the gas-phase reaction HfF → Hf + F was studied in a collision-limit estimate on ωB97M(2)//PBE0-D3(BJ) (remark: not checked against measurements; spin-orbit coupling is treated only roughly), where its upper bound on log10(k∞/s⁻¹) at 200 °C equals -56.6, its upper bound on log10(k∞/s⁻¹) at 300 °C equals -44.0 and its upper bound on log10(k∞/s⁻¹) at 400 °C equals -35.2.
Within r²SCAN, a Zn atom (bonded to 4 O; 3.98 Å from the defect) at an O vacancy holding two H (charge +2; as one H on metal and a hydroxyl; the missing O was bonded to 3 In and 1 Ga; nearest metals Ga at 1.8 Å, In at 2.3 Å, In at 2.5 Å, In at 2.5 Å and Ga at 3.6 Å) in amorphous In-Ga-Zn oxide (In:Ga:Zn = 2:1:2) (remark: such values missed their lab check; a learned potential made the glass) is found to have a C_Q(⁶⁷Zn) of 22.6 MHz and an EFG tensor asymmetry of 0.71.
antipolar orthorhombic (Pbca) Hf0.5Zr0.5O2 with Y on 6.25% of the cation sites and F on 3.12% of the anion sites (stress-free, one quasi-random Hf15Zr15Y2O62F2 cell) was studied in r2SCAN+rVV10 (remark: not checked against measurements), where its min(apc, bpc, cpc) equals 5.030 angstrom, its length of the middle pseudocubic axis equals 5.091 angstrom and its long-axis lattice parameter of the pseudocubic cell equals 5.256 angstrom.
the reaction BH₂(AsH₃)(g) + e⁻ → BH₂(g) + AsH₃⁺(g) + 2e⁻ was studied in B2GP-PLYP-D3(BJ)//ωB97X-D3(BJ) (remark: not checked against measurements; the neutral has a lower form), where its thermochemical threshold at 0 K equals 10.67 eV.
SiBrCl adsorbed on Si-terminated C54-TiSi2(111) was studied in r2SCAN+rVV10//rev-vdW-DF2 (remark: the same calculation in rev-vdW-DF2 missed its lab check; some starts fell apart, so it may be short-lived), where its reaction energy of formation from gaseous HCl, SiH₄, HBr and H₂ equals -2.17 eV.
Within r²SCAN, orthorhombic ZrVP in Pnma, #62 (r2SCAN-relaxed structure, b < a < c) is found to have a ballistic-limit conductance per cross-sectional area, current crossing the (001) plane of 0.344 ×10¹⁵ S/m², a ballistic-limit conductance per cross-sectional area, current crossing the (100) plane of 0.367 ×10¹⁵ S/m², a ballistic-limit conductance per cross-sectional area, current crossing the (010) plane of 0.323 ×10¹⁵ S/m², a ballistic-limit conductance per cross-sectional area, current crossing the (110) plane of 0.329 ×10¹⁵ S/m², a ballistic-limit conductance per cross-sectional area, current crossing the (101) plane of 0.358 ×10¹⁵ S/m² and a ballistic-limit conductance per cross-sectional area, current crossing the (011) plane of 0.320 ×10¹⁵ S/m².
One HF molecule in phosphosilicate glass (P/Si molar ratio 0.125, simulated as Si₃₂P₄O₇₄) (transition state at the bottleneck of one cell, in a ring of 7 Si, 2 P and 9 O atoms, centered 2.3 Å from the nearest atom of the unperturbed glass, shortest contact H–O 1.70 Å) was studied in r2SCAN+rVV10 (remark: the glass is a bond-switching model), where its sum of the net Bader charges of the molecule's atoms equals -0.04 e, its molecular bond length equals 0.946 angstrom, its Δr_max of the host atoms equals 0.31 angstrom and its ΔE_strain of the amorphous host equals 0.16 eV.
Within r2SCAN+rVV10, the band of the skeletal bend at Mo bonded to five C and O (mixed with the skeletal bend at C bonded to Mo and O; skeletal bend at O bonded to C and Hf; the 2nd highest in wavenumber of 3 such; 2 modes per cell) at the reacting site after the step Mo(CO)6 → Mo(CO)5* + CO on hydroxylated (1̄11) surface of monoclinic HfO₂ with 2.3 terminal OH/nm² and 2.3 bridging OH/nm² (supercell cross-section 1.3 nm²) (remark: not checked against measurements; the product may have lower forms) is found to have an out-of-plane IR intensity per cell of 14 km/mol.